Computed values

## Pca2₁ ZrO2 with 12.5% Bi on cation sites, compensated by vacancies on 3.12% of O sites, fully relaxed (zero stress), one Zr28Bi4O62 SQS realization, single ferroelectric domain, Voigt axes 1 ∥ long lattice vector and 3 ∥ P counted from fluorite
HSE06 hybrid DFT results
remark: not checked against measurements
elastic constant C11: 240 GPa
elastic constant C22: 324 GPa
elastic constant C33: 324 GPa
elastic constant C23: 112 GPa
elastic constant C13: 71 GPa
elastic constant C12: 104 GPa

## wurtzite AlN alloyed with Ga and Y at 12.5% and 12.5% of the cation sites, respectively, 0 GPa, Al36Ga6Y6N48 quasirandom supercell, single configuration, one polar domain
HSE06 hybrid DFT results
remark: not checked against measurements
elastic constant C11: 329 GPa
elastic constant C12: 137 GPa
elastic constant C13: 119 GPa
elastic constant C33: 303 GPa
elastic constant C44: 97 GPa